Computed values

r2SCAN+rVV10 gives the reaction O-H* + Ru(EtCp)(dmpd) → O-Ru(EtCp)* + Hdmpd (first ligand exchange; dmpd = 2,4-dimethylpentadienyl) on hydroxylated (0001) surface of α-Al2O3 with a bridging OH density of 15.3 nm⁻² (1.37 nm² cell) (remark: not checked against measurements; includes a rearrangement after desorption) a desorption energy of the gaseous product of -0.25 eV.

r2SCAN+rVV10 gives the etch step (*O)3Si(CH3) + HF(g) + H2O(g) → (*O)2SiF(CH3) + *OH + H2O(g) (HF breaking the Si-O back bond, with H2O as the proton's relay) on OH-terminated SiO2(101) (α-cristobalite, single silanols, 4.9 OH nm⁻²) (1.63 nm² cell) (remark: not checked against measurements; a better way to the gas may need less) a desorption energy of the gaseous product of 0.41 eV.

r2SCAN+rVV10 predicts that the etch step (*N)2SiF2 + HF(g) + MeOH(g) → (*N)SiF3 + *NH + CH3OH(g) (HF breaking the Si-N back bond, with MeOH as the proton's relay; once the site has reacted with 1 HF; the site also has a dative bond to *NH2) on (0001) face of beta-Si3N4 carrying 6.0 NH2 and 6.0 NH groups per square nanometer (1.50 nm² cell) (remark: not checked against measurements; a better way to the gas may need less) has a desorption energy of the gaseous product of 0.54 eV.

rev-vdW-DF2//r2SCAN+rVV10 gives the ligand transfer F* + Hhfac → hfac* + HF, which hands hfac to a top Hf atom (originally bonded to 5 F and 3 O) on F-covered monoclinic HfO2(-111), 18.3 F atoms/nm² (1.31 nm² cell) (remark: not checked against measurements; includes a rearrangement after desorption; the starting site has a lower form; the surface is metastable, as it has a lower form) a desorption energy of the gaseous product of -0.04 eV.

rev-vdW-DF2//r2SCAN+rVV10 gives the reaction O-H* + O-Hf(NMe2)3* → (O)2Hf(NMe2)2* + HNMe2 (later ligand exchange; following O-H* + Hf(NMe2)4 → O-Hf(NMe2)3* + HNMe2; the grafted Hf is bonded to one O and one OH of the surface) on amorphous Ta2O5 with 4.7 OH per nm² (1.27 nm² cell) (remark: not checked against measurements; one patch of a glass that a learned potential made) a desorption energy of the gaseous product of 1.62 eV.

RPBE//r2SCAN+rVV10 predicts that the ligand transfer F* + BCl3 → Cl* + BFCl2, which hands Cl to a top Zr atom (originally bonded to 5 F and 3 O) on fluorinated monoclinic ZrO2(-111), with 18.0 F per nm² (1.33 nm² cell) (remark: not checked against measurements; includes a rearrangement after desorption; the starting site has a lower form; the surface is metastable, as it has a lower form) has a desorption energy of the gaseous product of -1.46 eV.

RPBE//r2SCAN+rVV10 predicts that the etch step (*Si)SiF3 + HCl(g) → *SiH + SiClF3(g) (HCl breaking the last Si-Si back bond; once the site has reacted with 2 HF) on dimer-reconstructed Si(100)-(2×1) surface with each dimer atom capped by one H (1.18 nm² cell) (remark: not checked against measurements; a better way to the gas may need less; other bonds change too; the product probably lies well above its usual form) has a desorption energy of the gaseous product of -0.26 eV.

HSE06-D3(BJ)//r2SCAN+rVV10 with a ωB97M-V cluster correction gives the etch step (*Ge)GeF3 + HF(g) → *GeH + GeF4(g) (HF breaking the last Ge-Ge back bond; once the site has reacted with 2 HF) on Ge(111), with one H on each top Ge atom (1.25 nm² cell) (remark: not checked against measurements; a better way to the gas may need less; may include the relief of strain in an etched pit; other bonds change too; the product probably lies well above its usual form) a desorption energy of the gaseous product of 0.33 eV.

r2SCAN+rVV10 gives the etch step *AlCl + *Cl → AlCl2(g) (the Al is an adatom, and takes Cl from the terrace) on Al(111) with its terrace covered by 3.6 Cl per nm² (1.10 nm² cell) (remark: not checked against measurements; other bonds change too; the open-shell product is less sure) a desorption energy of the gaseous product of 2.19 eV.

r2SCAN+rVV10 gives the etch step (*Ge)2(*SiH)GeH + Cl(g) → (*Ge)2(*SiH)Ge• + HCl(g) (Cl• taking H) on Si0.5Ge0.5(100)-(2×1):H (one H per dimer atom) (1.22 nm² cell) (remark: not checked against measurements; one random arrangement of the alloy) a desorption energy of the gaseous product of 0.23 eV.

r2SCAN+rVV10 gives the reaction O-H* + O-Sn(NMe2)3* → (O)2Sn(NMe2)2* + HNMe2 (later ligand exchange; following O-H* + Sn(NMe2)4 → O-Sn(NMe2)3* + HNMe2; the grafted Sn is bonded to one O and one OH of the surface) on hydroxyl-covered β-Ga2O3(010) surface bearing 5.8 terminal and 5.8 bridging OH groups nm⁻² (1.37 nm² cell) (remark: not checked against measurements) a desorption energy of the gaseous product of 1.66 eV.

RPBE//r2SCAN+rVV10 gives the etch step *MoOCl2 + *Cl → MoOCl3(g) (the Mo is an adatom, and takes Cl from the terrace) on Mo(110) with 3.6 Cl per nm² on its terrace (1.12 nm² cell) (remark: not checked against measurements; the open-shell product is less sure; the product is barely a minimum) a desorption energy of the gaseous product of 2.48 eV.